With LDA, we obtain for polar orthorhombic ZrO2 (space group 29) with a cation-site Ce fraction of 6.25% (clamped to the polar phase's (001) plane at 0% biaxial strain, in its own lowest orientation, one quasi-random Zr30Ce2O64 cell) (remark: not checked against measurements) an energy relative to the polar o-phase (Pca2_1) film of 0.0 meV per formula unit.
Calculations on the tetragonal (P42/nmc) phase of ZrO2 doped with Sr on 3.12% of cation sites, with 1.56% of the O sites vacant for charge compensation (clamped to the polar phase's (111) plane at -2% biaxial strain, in its own lowest orientation, one quasi-random Zr31SrO63 cell) with HSE06 on r2SCAN+rVV10 geometries (remark: the same calculation in r2SCAN+rVV10 missed its lab check) yield an energy relative to the polar o-phase (Pca2_1) film of -4.7 meV per formula unit.
With LDA, we obtain for antipolar o-Hf0.5Zr0.5O2 (Pbca) with 6.25% Al cation substitution compensated by 1.56% vacancies on the O sublattice (clamped to the polar phase's (001) plane at 0% biaxial strain, in its own lowest orientation, one quasi-random Hf15Zr15Al2O63 cell) (remark: not checked against measurements) an energy relative to the polar o-phase (Pca2_1) film of -1.2 meV per formula unit.
Calculations on the tetragonal (P42/nmc) phase of HfO2 doped with Mg on 3.12% of cation sites, with 1.56% of the O sites vacant for charge compensation (clamped to the polar phase's (111) plane at 0% biaxial strain, in its own lowest orientation, one quasi-random Hf31MgO63 cell) with LDA (remark: the same calculation in r2SCAN+rVV10 missed its lab check; the tetragonal cell is distorted, and is tetragonal only on average) yield an energy relative to the polar o-phase (Pca2_1) film of 42.4 meV per formula unit.
Calculations on Hf0.5Zr0.5O2 (polar orthorhombic Pca2₁) doped with La on 6.25% of the cation sublattice and charge-balanced by vacancies on 1.56% of O sites (clamped to the polar phase's (111) plane at +2% biaxial strain, in its own lowest orientation, one quasi-random Hf15Zr15La2O63 cell) with GGA-PBEsol (remark: not checked against measurements) yield an energy relative to the polar o-phase (Pca2_1) film of 0.0 meV per formula unit.
With r²SCAN, we obtain for t-phase ZrO2 (space group P42/nmc) with 6.25 cation% Ti (clamped to the polar phase's (111) plane at -2% biaxial strain, in its own lowest orientation, one quasi-random Zr30Ti2O64 cell) (remark: the same calculation in r2SCAN+rVV10 missed its lab check) an energy relative to the polar o-phase (Pca2_1) film of -4.4 meV per formula unit.
Calculations on orthorhombic Hf0.5Zr0.5O2 (space group Pbca, antipolar) (clamped to the polar phase's (111) plane at 0% biaxial strain, in its own lowest orientation, one quasi-random Hf16Zr16O64 cell) with r²SCAN (remark: not checked against measurements) yield an energy relative to the polar o-phase (Pca2_1) film of -12.3 meV per formula unit.
Calculations on the tetragonal (P42/nmc) phase of ZrO2 doped with Mg on 3.12% of cation sites, with 1.56% of the O sites vacant for charge compensation (clamped to the polar phase's (111) plane at +1% biaxial strain, in its own lowest orientation, one quasi-random Zr31MgO63 cell) with LDA (remark: the same calculation in r2SCAN+rVV10 missed its lab check) yield an energy relative to the polar o-phase (Pca2_1) film of 1.1 meV per formula unit.
Calculations on t-phase Hf0.5Zr0.5O2 (space group P42/nmc) with 6.25 cation% Ce (clamped to the polar phase's (111) plane at +2% biaxial strain, in its own lowest orientation, one quasi-random Hf15Zr15Ce2O64 cell) with r2SCAN+rVV10 (remark: this method missed its lab check; the tetragonal cell is distorted, and is tetragonal only on average) yield an energy relative to the polar o-phase (Pca2_1) film of 20.7 meV per formula unit.
Calculations on tetragonal P42/nmc HfO2 (clamped to the polar phase's (101) plane at +2% biaxial strain, in its own lowest orientation) with GGA-PBEsol (remark: the same calculation in r2SCAN+rVV10 missed its lab check; the tetragonal cell is distorted, and is tetragonal only on average) yield an energy relative to the polar o-phase (Pca2_1) film of 50.9 meV per formula unit.
With LDA, we obtain for ZrO2 (polar orthorhombic Pca2₁) doped with Y on 6.25% of the cation sublattice and charge-balanced by vacancies on 1.56% of O sites (clamped to the polar phase's (111) plane at 0% biaxial strain, in its own lowest orientation, one quasi-random Zr30Y2O63 cell) (remark: not checked against measurements) an energy relative to the polar o-phase (Pca2_1) film of 0.0 meV per formula unit.
Calculations on antipolar orthorhombic (Pbca) HfO2 with Ce on 6.25% of the cation sites (clamped to the polar phase's (001) plane at 0% biaxial strain, in its own lowest orientation, one quasi-random Hf30Ce2O64 cell) with LDA (remark: not checked against measurements) yield an energy relative to the polar o-phase (Pca2_1) film of -12.8 meV per formula unit.
Calculations on polar Pca2₁ orthorhombic ZrO2 (clamped to the polar phase's (001) plane at -2% biaxial strain, in its own lowest orientation) with GGA-PBEsol (remark: not checked against measurements) yield an energy relative to the polar o-phase (Pca2_1) film of -22.2 meV per formula unit.
With r2SCAN+rVV10, we obtain for monoclinic (P21/c) Hf0.5Zr0.5O2 with Ti on 6.25% of the cation sites (clamped to the polar phase's (001) plane at 0% biaxial strain, in its own lowest orientation, one quasi-random Hf15Zr15Ti2O64 cell) (remark: not checked against measurements) an energy relative to the polar o-phase (Pca2_1) film of -36.7 meV per formula unit.
With HSE06 on r2SCAN+rVV10 geometries, we obtain for polar orthorhombic (Pca21) ZrO2 with Ba on 3.12% of the cation sites and compensating vacancies on 1.56% of the O sites (clamped to the polar phase's (001) plane at -1% biaxial strain, in its own lowest orientation, one quasi-random Zr31BaO63 cell) (remark: not checked against measurements) an energy relative to the polar o-phase (Pca2_1) film of 0.0 meV per formula unit.
Calculations on tetragonal (P42/nmc) Hf0.5Zr0.5O2 with Mg on 3.12% of the cation sites and compensating vacancies on 1.56% of the O sites (clamped to the polar phase's (111) plane at -2% biaxial strain, in its own lowest orientation, one quasi-random Zr16Hf15MgO63 cell) with HSE06 on r2SCAN+rVV10 geometries (remark: the same calculation in r2SCAN+rVV10 missed its lab check; the tetragonal cell is distorted, and is tetragonal only on average) yield an energy relative to the polar o-phase (Pca2_1) film of 9.9 meV per formula unit.
With r2SCAN+rVV10, we obtain for Hf0.5Zr0.5O2:Gd (6.25 cat%) in the monoclinic P21/c phase with compensating V_O on 1.56% of sites (clamped to the polar phase's (001) plane at -3% biaxial strain, in its own lowest orientation, one quasi-random Hf15Zr15Gd2O63 cell) (remark: not checked against measurements) an energy relative to the polar o-phase (Pca2_1) film of -6.3 meV per formula unit.
With GGA-PBEsol, we obtain for polar orthorhombic HfO2 (space group 29) with a cation-site Ti fraction of 6.25% (clamped to the polar phase's (111) plane at +2% biaxial strain, in its own lowest orientation, one quasi-random Hf30Ti2O64 cell) (remark: not checked against measurements) an energy relative to the polar o-phase (Pca2_1) film of 0.0 meV per formula unit.
With r2SCAN+rVV10, we obtain for the tetragonal (P42/nmc) phase of ZrO2 doped with Sc on 6.25% of cation sites, with 1.56% of the O sites vacant for charge compensation (clamped to the polar phase's (111) plane at -1% biaxial strain, in its own lowest orientation, one quasi-random Zr30Sc2O63 cell) (remark: this method missed its lab check) an energy relative to the polar o-phase (Pca2_1) film of 3.8 meV per formula unit.
With GGA-PBEsol, we obtain for the tetragonal (P42/nmc) phase of ZrO2 doped with Gd on 6.25% of cation sites, with 1.56% of the O sites vacant for charge compensation (clamped to the polar phase's (111) plane at +2% biaxial strain, in its own lowest orientation, one quasi-random Zr30Gd2O63 cell) (remark: the same calculation in r2SCAN+rVV10 missed its lab check; the tetragonal cell is distorted, and is tetragonal only on average) an energy relative to the polar o-phase (Pca2_1) film of -7.6 meV per formula unit.
With HSE06 on r2SCAN+rVV10 geometries, we obtain for tetragonal (P42/nmc) HfO2 with Si on 6.25% of the cation sites (clamped to the polar phase's (001) plane at -2% biaxial strain, in its own lowest orientation, one quasi-random Hf30Si2O64 cell) (remark: the same calculation in r2SCAN+rVV10 missed its lab check; the tetragonal cell is distorted, and is tetragonal only on average) an energy relative to the polar o-phase (Pca2_1) film of -42.0 meV per formula unit.
Calculations on the non-polar Pbcn phase of HfO2 with 3.12% of the cations replaced by Sr and 1.56% of the O sites vacant for charge compensation (clamped to the polar phase's (001) plane at -3% biaxial strain, in its own lowest orientation, one quasi-random Hf31SrO63 cell) with r2SCAN+rVV10 (remark: not checked against measurements) yield an energy relative to the polar o-phase (Pca2_1) film of 16.6 meV per formula unit.
With HSE06 on r2SCAN+rVV10 geometries, we obtain for ZrO2:Ca (3.12 cat%) in the monoclinic P21/c phase with compensating V_O on 1.56% of sites (clamped to the polar phase's (111) plane at +3% biaxial strain, in its own lowest orientation, one quasi-random Zr31CaO63 cell) (remark: not checked against measurements) an energy relative to the polar o-phase (Pca2_1) film of -45.1 meV per formula unit.
With HSE06 on r2SCAN+rVV10 geometries, we obtain for the tetragonal (P42/nmc) phase of Hf0.5Zr0.5O2 doped with Ca on 3.12% of cation sites, with 1.56% of the O sites vacant for charge compensation (clamped to the polar phase's (111) plane at -1% biaxial strain, in its own lowest orientation, one quasi-random Zr16Hf15CaO63 cell) (remark: the same calculation in r2SCAN+rVV10 missed its lab check; the tetragonal cell is distorted, and is tetragonal only on average) an energy relative to the polar o-phase (Pca2_1) film of 27.6 meV per formula unit.